Crystal & Space group & System & Method & Result \\
\hline
Ag$_3$AuTeSe & R3 & -0.8% biaxial strain parallel to (0001) & HLE16 & calculated bandgap 0.88 eV \\
WC-type MoN & P-6m2 & - & LDA (VWN) & DOS within ~0.2 eV of E$_F$ 0.547 states/eV per atom; average v$_F$ 6.259 10⁵ m/s \\
TiRh7 & Fm-3m & - & r2SCAN & mean atomic volume 13.8 Å3/atom \\
ordered Ba$_{0.25}$Sr$_{0.75}$Te & P4/mmm & - & MACE-MPA-0 (machine-learned potential) & isotropic shear modulus μ (Hill approximation) 20.83 GPa; Young's modulus E in the Hill approximation 51.55 GPa; elastic constant C$_{11}$ 58.67 GPa; elastic constant C$_{12}$ 28.54 GPa; elastic constant C$_{13}$ 10.71 GPa; elastic constant C$_{33}$ 77.40 GPa \\